First-principles data

When CuZnGaSe₃ in Cm is calculated with r2SCAN+rVV10, the shear modulus is 30 GPa and the Young's modulus is 80 GPa.
When AlSe in R3m is calculated with r²SCAN, the shear modulus is 14 GPa and the Young's modulus is 35 GPa.
When hexagonal Cs₂NaFeF₆ in R3̄m is calculated with r2SCAN+U, the shear modulus is 20 GPa and the Young's modulus is 50 GPa.
We ran r²SCAN on Zr₄GeSi₇ in P1̄ and found that its shear modulus is 96 GPa and its Young's modulus is 231 GPa.
When SmPt₃B in P4mm is calculated with r²SCAN, the shear modulus is 66 GPa and the Young's modulus is 177 GPa.
When L12 Co₃Pt is calculated with r²SCAN, the shear modulus is 101 GPa and the Young's modulus is 260 GPa.
We ran r2SCAN+rVV10 on Zr₂NiAs₂ in P6₃/mmc and found that its shear modulus is 76 GPa and its Young's modulus is 195 GPa.
We ran r²SCAN on TiAlGe in Cmcm and found that its shear modulus is 84 GPa and its Young's modulus is 203 GPa.
When Ge₁₅TcTe₈Se₈ in P1 is calculated with r²SCAN, the shear modulus is 21 GPa and the Young's modulus is 51 GPa.
When Mo₃Mn₃B₄ in Amm2 is calculated with r²SCAN, the shear modulus is 184 GPa and the Young's modulus is 443 GPa.
We ran r2SCAN+rVV10 on Sc4AuGa3 in Pm and found that its shear modulus is 50 GPa and its Young's modulus is 126 GPa.
We ran r2SCAN+rVV10 on K₂PdAs₂ in Cmcm and found that its shear modulus is 14 GPa and its Young's modulus is 35 GPa.
When Ni2AuAl in P4/mmm is calculated with r²SCAN, the shear modulus is 88 GPa and the Young's modulus is 228 GPa.
When Cu₇Ag₂ in I4/mmm is calculated with r²SCAN, the shear modulus is 27 GPa and the Young's modulus is 75 GPa.
When V₆Cr₃Mn in P2₁/m (no spin) is calculated with r²SCAN, the shear modulus is 47.7 GPa and the Young's modulus is 134 GPa.
When Ti₄CoBi₂ in I4/mcm is calculated with r²SCAN, the shear modulus is 55 GPa and the Young's modulus is 137 GPa.
When Rb₂SiTe₅ in I4/mcm is calculated with r2SCAN+rVV10, the shear modulus is 11 GPa and the Young's modulus is 27 GPa.
We ran r2SCAN+rVV10 on SnGe₂As₃ in P3̄m1 and found that its shear modulus is 51 GPa and its Young's modulus is 127 GPa.
We ran r²SCAN on CsCl-type CaPd in Pm-3m and found that its shear modulus is 23 GPa and its Young's modulus is 61 GPa.
We ran r²SCAN on Zn₂GeS₄ in I4̄2m and found that its shear modulus is 28 GPa and its Young's modulus is 69 GPa.
We ran r2SCAN+D4 on HfSiTe in P4/nmm and found that its shear modulus is 39 GPa and its Young's modulus is 93 GPa.
We ran r²SCAN on SrPd₂Ag₃ in P6/mmm and found that its shear modulus is 37 GPa and its Young's modulus is 98 GPa.
We ran r²SCAN on Ta2NbRu in Fm-3m and found that its shear modulus is 94 GPa and its Young's modulus is 249 GPa.
We ran r²SCAN on Th₇Co₃ in P6₃mc and found that its shear modulus is 23 GPa and its Young's modulus is 62 GPa.
We ran GGA-PBEsol on Ni₈GaAs₂ in Immm and found that its shear modulus is 68 GPa and its Young's modulus is 182 GPa.
We ran r2SCAN+rVV10 on CaAs₂O₆ in P3̄1m and found that its shear modulus is 75 GPa and its Young's modulus is 190 GPa.
We ran r2SCAN+rVV10 on hexagonal Ge₂Sb₂Te₅ and found that its shear modulus is 21 GPa and its Young's modulus is 52 GPa.
When VFeCo4Ga2 in P4/mmm is calculated with r²SCAN, the shear modulus is 103 GPa and the Young's modulus is 263 GPa.
When AlTi7F24 in P-1 is calculated with r2SCAN+U, the shear modulus is 26 GPa and the Young's modulus is 55 GPa.
When Ba₂ThHf₆O₁₆ in R3̄ is calculated with r²SCAN, the shear modulus is 75 GPa and the Young's modulus is 197 GPa.
We ran GGA-PBEsol on hexagonal ZrO and found that its shear modulus is 125 GPa and its Young's modulus is 313 GPa.
When Sr₇Mn₄O₁₅ in P2₁/c is calculated with r2SCAN+U+rVV10, the shear modulus is 69 GPa and the Young's modulus is 175 GPa.